Computed values

Task: estimate the r²SCAN result for a Ga atom (with a share of the trapped electrons; neighbours O at 1.87, 1.88 and 1.93 Å; nearest metal In at 2.95 Å; 3.69 Å from the defect) at interstitial H (charge -1; as a hydroxyl; nearest metals Ga at 2.2 Å, Ga at 2.5 Å, Ga at 2.7 Å, Zn at 2.8 Å and In at 3.0 Å) in am-InGaZnO4 (remark: a learned potential made the glass; metals trap two of the electrons, and in HSE06 such forms are almost never as stable as charge +1; includes a lasting rearrangement of the glass).
Answer: increase in s-electron count within the atomic sphere relative to the same atom without the defect 0.06

Q: What does rev-vdW-DF2 give for I substituting for one Ru atom 3.9 Å beneath the stepped Ru(10-15) surface?
A: The signed vertical distance of I above the clean slab's top atoms is -3.81 Å, the off-center displacement of I is 0.07 Å, the shortest d(I–Ru) is 2.71 Å, the Bader charge on I is 0.13 e and the maximum host-atom displacement is 0.18 Å.

Task: estimate the HSE result for F_O in α-quartz SiO2 (space group P3221) (N↑ − N↓ equivalent to 0 μB at q = +1 and 1 μB at q = 0) (remark: one charge is never the lowest (negative U); one vibration describes it poorly; from an extrapolated curve; such barriers missed their lab check, and real ones can be far lower).
Answer: classical electron trapping barrier from configuration-coordinate potential energy curves, defect charge +1 before capture 0.35 eV, nonradiative electron capture barrier in the Marcus approximation, charge state +1 before capture 0.09 eV and Marcus hole-capture barrier, q = 0 0.29 eV

Task: estimate the r²SCAN on HSE06 geometries result for V_Si-C_Si in Si (charge -1, spin 1/2, about Cs symmetry, nucleus: C with 3 Si at 1.86 Å, part of the defect, 4.35 Å from the atom with the most spin) (remark: in a test radical the isotropic part was over 25% off the all-electron value).
Answer: ¹³C isotropic hyperfine parameter a_iso 7.07 MHz and dipolar ¹³C hyperfine coupling constant T (A∥ = a_iso + 2T) 2.53 MHz

Q: What does r²SCAN give for Mo (space group Im-3m) (under uniaxial tension along [111], all other stress components relaxed)?
A: The transverse strain perpendicular to the loading direction and to [1-10] at 15% tensile strain is -4.3 %, the transverse strain perpendicular to the loading direction and to [1-10] at 17.5% tensile strain is -4.8 % and the transverse strain perpendicular to the loading direction and to [1-10] at 20% tensile strain is -5.4 %.

Q: What does HSE give for Ga_Si in 4H-SiC (lowest-energy configuration for each charge state) (remark: not checked against measurements)?
A: The hydrostatic strain-induced shift in formation energy for charge state q = 0 at ΔV/V = -1.5% is 96 meV, the hydrostatic strain-induced shift in formation energy for charge state q = 0 at ΔV/V = +1.5% is -95 meV, the formation enthalpy change of the defect in charge state 0 with -2% equibiaxial strain in the (001) plane is 152 meV, the formation enthalpy change of the defect in charge state 0 with +2% equibiaxial strain in the (001) plane is -191 meV, the ΔE_form (-1% strain, uniaxial stress ∥ [100], q = 0, most stable orientation) is -16 meV and the ΔE_form (+1% strain, uniaxial stress ∥ [100], q = 0, most stable orientation) is -77 meV.

Task: estimate the ωB97M-V//r²SCAN+rVV10 result for the reaction [C5H7O2]* + HfCp2Me2 → Me* + [C5H7O2]Hf(C5H5)2Me* (HfCp2Me2 = bis(cyclopentadienyl)dimethylhafnium) at a full inhibitor layer of acetylacetone (enol) (bound by Hacac + OH* → C5H7O2* + H2O; 3.3 per nm²), less one molecule per cell, on a-HfO2 with an OH site density of 6.7 sites/nm² (surface cell area 1.19 nm²) (remark: not checked against measurements; an unconfirmed saddle; one patch of a glass that a learned potential made).
Answer: ΔE‡ relative to the separated reactants 0.70 eV and energy barrier with respect to the adsorbed state 1.42 eV